First-principles data

Within ωB97M-V//ωB97X-D3(BJ), the gas-phase dissociation XeF2⁻ → XeF⁻ (as loosely held pieces) + F (remark: not checked against measurements) is found to have a ΔE_diss(0 K) of 1.53 eV. Within ωB97M-V//ωB97X-D3(BJ), the gas-phase dissociation SiH(NEt2)2⁺ → SiH(NEt2) + NEt2⁺ (rearranged) (remark: not checked against measurements) is found to have a ΔE_diss(0 K) of 2.04 eV. the gas-phase dissociation GaH(OMe)2⁺ (rearranged) → GaH(OMe)⁺ + OCH3 was studied in ωB97M-V//ωB97X-D3(BJ) (remark: not checked against measurements), where its ΔE_diss(0 K) equals 2.04 eV. the gas-phase dissociation BHBr⁺ → BBr⁺ + H was studied in ωB97M-V//ωB97X-D3(BJ) (remark: not checked against measurements), where its ΔE_diss(0 K) equals 5.03 eV. the gas-phase dissociation WCl5(OMe2)⁺ → WCl4(OMe2)⁺ + Cl was studied in ωB97M-V//ωB97X-D3(BJ) (remark: not checked against measurements; far from the other functionals), where its ΔE_diss(0 K) equals 1.94 eV. the gas-phase dissociation Si(OH)(OEt)⁺ → Si(OEt) + OH⁺ was studied in ωB97M-V//ωB97X-D3(BJ) (remark: not checked against measurements), where its ΔE_diss(0 K) equals 9.66 eV. Within ωB97M-V//ωB97X-D3(BJ), the gas-phase dissociation TiCl4(PH3)⁺ (in loosely held pieces) → TiCl4 + PH3⁺ (remark: not checked against measurements; DFT may falsely share the charge between the ion's pieces) is found to have a ΔE_diss(0 K) of 0.65 eV. cleavage of free VOBr3⁺ into VOBr2 and Br with the charge retained on the Br fragment was studied in ωB97M-V//ωB97X-D3(BJ) (remark: not checked against measurements; unsure, as CCSD(T) disagrees), where its ΔE_diss(0 K) equals 3.44 eV. the gas-phase dissociation PH2(SMe)⁺ → PH(SMe)⁺ + H was studied in ωB97M-V//ωB97X-D3(BJ) (remark: not checked against measurements), where its ΔE_diss(0 K) equals 2.12 eV. the breakup of the free RhCl2(NH2)⁻ ion into separated RhCl2 and NH2⁻ fragments was studied in ωB97M-V//ωB97X-D3(BJ) (remark: not checked against measurements), where its ΔE_diss(0 K) equals 4.56 eV. the gas-phase dissociation SiMe(NHMe)⁺ → SiMe⁺ + NHMe was studied in ωB97M-V//ωB97X-D3(BJ) (remark: not checked against measurements), where its ΔE_diss(0 K) equals 3.36 eV. Within ωB97M-V//ωB97X-D3(BJ), the gas-phase dissociation GaCpMe2⁻ (rearranged) → GaCpMe⁻ (rearranged) + CH3 (remark: not checked against measurements) is found to have a ΔE_diss(0 K) of 1.55 eV. the gas-phase dissociation FeCp(CO)⁺ → FeCp + CO⁺ was studied in ωB97M-V//ωB97X-D3(BJ) (remark: not checked against measurements; a ground state's spin is unsure), where its ΔE_diss(0 K) equals 8.96 eV. gas-phase bond cleavage in ReI5⁻ yielding ReI4 + I⁻ was studied in ωB97M-V//ωB97X-D3(BJ) (remark: not checked against measurements; far from the other functionals), where its ΔE_diss(0 K) equals 2.37 eV. Within ωB97M-V//ωB97X-D3(BJ), the gas-phase dissociation GeCl2(thf)⁺ → GeCl(thf)⁺ + Cl (thf: tetrahydrofuran) (remark: not checked against measurements) is found to have a ΔE_diss(0 K) of 1.58 eV. Within ωB97M-V//ωB97X-D3(BJ), the reaction CrS2⁺(g, rearranged) → CrS⁺(g) + S(g) (remark: not checked against measurements; unsure, as CCSD(T) disagrees; spin-contaminated) is found to have a ΔE_diss(0 K) of 4.34 eV. the gas-phase dissociation InMe2(OSiH3)⁺ → InMe2 + SiH3O⁺ (rearranged) was studied in ωB97M-V//ωB97X-D3(BJ) (remark: not checked against measurements), where its ΔE_diss(0 K) equals 1.62 eV. Within ωB97M-V//ωB97X-D3(BJ), elimination of neutral H2O from gaseous GaH(OH2)⁻ (a loosely bound anionic complex) to form GaH⁻ (remark: not checked against measurements) is found to have a ΔE_diss(0 K) of 0.42 eV. Within ωB97M-V//ωB97X-D3(BJ), cleavage of free RuBr(CO)3⁺ into Ru(CO)3 and Br with the charge retained on the Br fragment (remark: not checked against measurements) is found to have a ΔE_diss(0 K) of 6.80 eV. the gas-phase dissociation Si(OMe)(OEt)⁺ → Si(OEt)⁺ + OCH3 was studied in ωB97M-V//ωB97X-D3(BJ) (remark: not checked against measurements), where its ΔE_diss(0 K) equals 2.21 eV. Within ωB97M-V//ωB97X-D3(BJ), the gas-phase dissociation HfCl3(dmp)⁻ → HfCl3⁻ + dmp (dmp: 3-dimethylaminopropyl) (remark: not checked against measurements) is found to have a ΔE_diss(0 K) of 3.26 eV. the gas-phase dissociation RuO3F⁺ → RuO3⁺ + F was studied in ωB97M-V//ωB97X-D3(BJ) (remark: not checked against measurements; the double hybrid and the other functionals disagree; unsure, as CCSD(T) disagrees), where its ΔE_diss(0 K) equals 3.34 eV. the gas-phase dissociation WClBr⁻ → WCl + Br⁻ was studied in ωB97M-V//ωB97X-D3(BJ) (remark: not checked against measurements; a ground state's spin is unsure; the ion may have a lower form), where its ΔE_diss(0 K) equals 2.50 eV. Within ωB97M-V//ωB97X-D3(BJ), the gas-phase reaction CoH(CO)2⁻ → CoH(CO)⁻ + CO (remark: not checked against measurements; the double hybrid and the other functionals disagree; spin-contaminated) is found to have a ΔE_diss(0 K) of 0.94 eV. the gas-phase dissociation PH2(CF3)⁻ → PH2 + CF3⁻ was studied in ωB97M-V//ωB97X-D3(BJ) (remark: not checked against measurements; the ion is at best metastable), where its ΔE_diss(0 K) equals 0.68 eV. Within ωB97M-V//ωB97X-D3(BJ), the gas-phase dissociation IrMe(CO)⁺ → Ir(CO) + CH3⁺ (remark: not checked against measurements) is found to have a ΔE_diss(0 K) of 4.19 eV. the gas-phase dissociation MgEt(NH2)⁻ → MgEt⁻ + NH2 was studied in ωB97M-V//ωB97X-D3(BJ) (remark: not checked against measurements), where its ΔE_diss(0 K) equals 2.80 eV. bond cleavage in the gas-phase Rh(SiH3) anion yielding neutral Rh and the SiH3 anion was studied in ωB97M-V//ωB97X-D3(BJ) (remark: not checked against measurements; a ground state's spin is unsure; an atom's spin-orbit lowering may be too small), where its ΔE_diss(0 K) equals 2.87 eV. the gas-phase dissociation CoCp(NH3)⁻ (in loosely held pieces) → CoCp⁻ + NH3 was studied in ωB97M-V//ωB97X-D3(BJ) (remark: not checked against measurements; a structure keeps a stray imaginary mode; the ion is at best metastable; a dipole-bound anion wouldn't show in this basis), where its ΔE_diss(0 K) equals 0.14 eV. the gas-phase dissociation YCl2(SMe)⁻ → YCl2⁻ + SMe was studied in ωB97M-V//ωB97X-D3(BJ) (remark: not checked against measurements), where its ΔE_diss(0 K) equals 3.44 eV. Within ωB97M-V//ωB97X-D3(BJ), the gas-phase dissociation SiPhCl2⁺ → SiPhCl⁺ + Cl (remark: not checked against measurements) is found to have a ΔE_diss(0 K) of 4.70 eV. the gas-phase dissociation TiCp2⁺ → TiCp⁺ + Cp was studied in ωB97M-V//ωB97X-D3(BJ) (remark: not checked against measurements), where its ΔE_diss(0 K) equals 4.45 eV.